Simulation summary

HSE06-D3(BJ)//r2SCAN+rVV10 run on a-SiO2 slab with 4.1 surface OH per nm², reaction [C2F3O2]* + MoO2Cl2 → Cl* + [C2F3O2]MoO2Cl at a full inhibitor layer of CF3COOH (bound by CF3COOH + OH* → C2O2F3* + H2O; 3.4 per nm²), 1.45 nm² cell (remark: not checked against measurements; one patch of a glass that a learned potential made; the slab has a lower form) finished: transition-state energy relative to the separated reactants = 1.43 eV, activation energy from the adsorbed state = 1.85 eV, energy change of reaction from isolated reactants to adsorbed products = -0.04 eV, ΔE_r for non-interacting reactants going to non-interacting products = 0.57 eV
optB88-vdW//rev-vdW-DF2 run on dissociation step *CCHC(C)CH(C)O → *CCHC(C)CHO + *C on the (10-11) facet of Ru (remark: the same calculation in rev-vdW-DF2 missed its lab check) finished: activation energy (E_a) relative to the adsorbed reactant state = 0.47 eV